amorphous In-Ga oxide (In:Ga = 2:1), O atom (bonded to 2 In and 1 Ga at 1.86 to 2.21 Å), defect-free, quenched sample 5 by LAK on r2SCAN geometries (remark: such values missed their lab check; a learned potential made the glass; the sign means little, as η is near 1) => quadrupole coupling C_Q of ¹⁷O 4.89 MHz
elementary step NH3* → NH2* + H* on CO-covered Rh(111) with 9.9 preadsorbed CO per nm², A = 1.01 nm² by rev-vdW-DF2 (remark: this method missed its lab check on clean surfaces' barriers) => activation barrier from the adsorbed reactant 1.98 eV, reverse activation barrier from the separately adsorbed products 0.87 eV, energy of the transition state relative to the gas-phase reactant 0.44 eV, energy of the transition state less that on the clean surface, both relative to the gas 0.21 eV